Computed values

Q: What does harmonic transition-state theory on r2SCAN+rVV10//rev-vdW-DF2 give for the reaction SiCl2* → SiCl* + Cl* on Mo(110) (remark: the same calculation in rev-vdW-DF2 missed its lab check on barriers; further bonds break past the saddle)?
A: The log10 of the forward rate constant in s⁻¹ (200 °C) is 12.3, the log10 of the forward rate constant in s⁻¹ (300 °C) is 12.4, the log10 of the forward rate constant in s⁻¹ (400 °C) is 12.4, the log10 of the backward rate constant in s⁻¹ (300 °C, per site at unit coverages) is -0.5 and the log10 of the reaction probability per collision from the gas (300 °C) is 0.0.

Q: What does harmonic transition-state theory on r2SCAN+rVV10//rev-vdW-DF2 give for CHCCHCHC* → CCHCHC* + CH* on Ru(10-11) (remark: the same calculation in rev-vdW-DF2 missed its lab check on barriers)?
A: The log10 of the forward rate constant in s⁻¹ (200 °C) is 7.3, the log10 of the forward rate constant in s⁻¹ (300 °C) is 8.3, the log10 of the forward rate constant in s⁻¹ (400 °C) is 9.0 and the log10 of the backward rate constant in s⁻¹ (300 °C, per site at unit coverages) is -2.4.

Q: What does harmonic transition-state theory on optB88-vdW//rev-vdW-DF2 give for the reaction SiH3OCH(CH2N(CH3)2)(CH3)* → SiH2OCH(CH2N(CH3)2)(CH3)* + H* on Ni/Si-terminated NiSi(010) (axes b < a < c) (remark: the same calculation in rev-vdW-DF2 missed its lab check on barriers; it probably has a faster way to split)?
A: The log10 of the forward rate constant in s⁻¹ (200 °C) is 12.9, the log10 of the forward rate constant in s⁻¹ (300 °C) is 12.9, the log10 of the forward rate constant in s⁻¹ (400 °C) is 13.0, the log10 of the backward rate constant in s⁻¹ (300 °C, per site at unit coverages) is 6.6 and the log10 of the reaction probability per collision from the gas (300 °C) is 0.0.

Q: What does harmonic transition-state theory on RPBE//rev-vdW-DF2 give for the decomposition of *CCCC to *CCC and *C over PtSi(011) with Si termination (axis convention b < a < c) (remark: the surface itself rearranges)?
A: The log10 of the forward rate constant in s⁻¹ (200 °C) is -19.6, the log10 of the forward rate constant in s⁻¹ (300 °C) is -14.0, the log10 of the forward rate constant in s⁻¹ (400 °C) is -10.0 and the log10 of the backward rate constant in s⁻¹ (300 °C, per site at unit coverages) is 6.4.

Task: estimate the harmonic transition-state theory on RPBE//rev-vdW-DF2 result for hydrogen transfer from adsorbed CH3CHCH2 to the Si-terminated (10-11) surface of hexagonal MoSi2 to form adsorbed CH3CHCH.
Answer: log10 of the forward rate constant in s⁻¹ (200 °C) 3.5, log10 of the forward rate constant in s⁻¹ (300 °C) 5.1, log10 of the forward rate constant in s⁻¹ (400 °C) 6.2, log10 of the backward rate constant in s⁻¹ (300 °C, per site at unit coverages) 7.5 and log10 of the reaction probability per collision from the gas (300 °C) -7.2

Q: What does harmonic transition-state theory on optB88-vdW//rev-vdW-DF2 give for the reaction N2* → 2 N* on N-terminated ε-TaN(10-11) (remark: the same calculation in rev-vdW-DF2 missed its lab check on barriers)?
A: The log10 of the forward rate constant in s⁻¹ (200 °C) is 3.2, the log10 of the forward rate constant in s⁻¹ (300 °C) is 4.9, the log10 of the forward rate constant in s⁻¹ (400 °C) is 6.1, the log10 of the backward rate constant in s⁻¹ (300 °C, per site at unit coverages) is -8.7 and the log10 of the reaction probability per collision from the gas (300 °C) is 0.0.

Task: estimate the harmonic transition-state theory on rev-vdW-DF2 result for dissociation of adsorbed CHOH into HCO* and H* on Si-terminated CoSi2(111) (remark: this method missed its lab check on barriers).
Answer: log10 of the forward rate constant in s⁻¹ (200 °C) 8.0, log10 of the forward rate constant in s⁻¹ (300 °C) 8.9, log10 of the forward rate constant in s⁻¹ (400 °C) 9.5 and log10 of the backward rate constant in s⁻¹ (300 °C, per site at unit coverages) 4.0

Task: estimate the harmonic transition-state theory on rev-vdW-DF2 result for NHN* → N2* + H* on Rh(211) (remark: this method missed its lab check on barriers; the barrier may be far too high, as the path may not begin at the reactant's lowest pose).
Answer: log10 of the forward rate constant in s⁻¹ (200 °C) 6.6, log10 of the forward rate constant in s⁻¹ (300 °C) 7.9, log10 of the forward rate constant in s⁻¹ (400 °C) 8.9 and log10 of the backward rate constant in s⁻¹ (300 °C, per site at unit coverages) -0.3

Task: estimate the harmonic transition-state theory on rev-vdW-DF2 result for the fragmentation of surface-bound SiI3N(C(CH3)(NCH(CH3)2))(CH(CH3)2) into the adsorbates N,N'-diisopropylacetamidinate and SiI3 on the cobalt/silicon-terminated (100) face of CoSi (iPr-amd: N,N'-diisopropylacetamidinate) (remark: this method missed its lab check on barriers; an adsorbate has partly split; a lower, chelated state may have been missed; only an estimate, as no saddle converged).
Answer: log10 of the forward rate constant in s⁻¹ (200 °C) -5.6, log10 of the forward rate constant in s⁻¹ (300 °C) -2.3 and log10 of the forward rate constant in s⁻¹ (400 °C) 0.0

Task: estimate the harmonic transition-state theory on optB88-vdW//rev-vdW-DF2 result for the reaction Al(EtCp)(CH3)* → Al(CH3)* + (EtCp)* on Al/Ni-terminated NiAl(110) (remark: the same calculation in rev-vdW-DF2 missed its lab check on barriers).
Answer: log10 of the forward rate constant in s⁻¹ (200 °C) 7.7, log10 of the forward rate constant in s⁻¹ (300 °C) 8.5, log10 of the forward rate constant in s⁻¹ (400 °C) 9.1 and log10 of the backward rate constant in s⁻¹ (300 °C, per site at unit coverages) 10.0

Task: estimate the harmonic transition-state theory on RPBE//rev-vdW-DF2 result for the fragmentation of adsorbed RuO3(OH) into RuO3 and OH adspecies on Al-terminated RuAl(100).
Answer: log10 of the forward rate constant in s⁻¹ (200 °C) 10.7, log10 of the forward rate constant in s⁻¹ (300 °C) 11.1, log10 of the forward rate constant in s⁻¹ (400 °C) 11.4 and log10 of the backward rate constant in s⁻¹ (300 °C, per site at unit coverages) 11.6

Task: estimate the harmonic transition-state theory on optB88-vdW//rev-vdW-DF2 result for the reaction CH3OH* → CH2OH* + H* on Si-terminated tetragonal WSi2(112) (remark: the same calculation in rev-vdW-DF2 missed its lab check on barriers).
Answer: log10 of the forward rate constant in s⁻¹ (200 °C) -2.0, log10 of the forward rate constant in s⁻¹ (300 °C) 0.6, log10 of the forward rate constant in s⁻¹ (400 °C) 2.4, log10 of the backward rate constant in s⁻¹ (300 °C, per site at unit coverages) -4.2 and log10 of the reaction probability per collision from the gas (300 °C) -9.8